Simulation summary

monoclinic hafnium(IV) oxide, Al–W complex (Al_{Hf}–W_{Hf}), charge -1, spin 1, about C1 symmetry, nucleus: O with 1 W at 2.14 Å and 3 Hf at 2.15 to 2.26 Å, 2.14 Å from the atom with the most spin
functional: DD-PBE0 on HSE06 geometries
¹⁷O Fermi contact term: 0.58 MHz
¹⁷O dipolar hyperfine coupling T (A∥ = a_iso + 2T): 2.28 MHz
electric quadrupole interaction constant eQV_zz/h of O-17: -1.93 MHz
N↑ − N↓ in the atom's Voronoi cell: 0.068 electrons